DFT results

[transition-state theory on rev-vdW-DF2//r2SCAN+rVV10 (no better than guessing on published processes)] adsorbate-free Ru(0001) against model SiOCH (methylated a-SiO2, 2.8 Si-bound CH3 and 1.4 OH per square nanometre), initial uptake of bis(cyclopentadienyl)ruthenium after the inhibitor butylphosphonic acid (100 Pa; a full layer wherever it stays), precursor gas at 10 Pa (remark: this method missed its lab check on sticking probabilities; first steps on ideal surfaces, not a film's selectivity; one patch of a glass that a learned potential made; the slab may have a lower form; this approach missed its lab check on selectivity; uptake on Ru(0001) is rough): log10 of the Ru(0001)/SiOCH uptake rate ratio at 150 °C = -35.9, log10 of the Ru(0001)/SiOCH uptake rate ratio at 250 °C = -29.1